First-principles data

bare Mo(110) versus amorphous Si3N4 with 4.3 NH2 and 4.3 NH per nm², initial uptake of dicarbonyl(methylcyclopentadienyl)(nitrosyl)molybdenum after the inhibitor (dimethylamino)trimethylsilane (100 Pa; a layer with a one-molecule gap in each cell wherever it stays), precursor at 10 Pa | transition-state theory on optB88-vdW//r2SCAN+rVV10 (no better than guessing on published processes) (remark: r2SCAN+rVV10 missed its lab check on sticking probabilities; first steps on ideal surfaces, not a film's selectivity; one patch of a glass that a learned potential made; the slab has a lower form; this approach missed its lab check on selectivity; uptake on Mo(110) may be too high) | log10 uptake rate on Mo(110) minus log10 uptake rate on Si3N4 at 150 °C: 9.8 | log10 uptake rate on Mo(110) minus log10 uptake rate on Si3N4 at 250 °C: 9.0 | log10 uptake rate on Mo(110) minus log10 uptake rate on Si3N4 at 350 °C: 8.4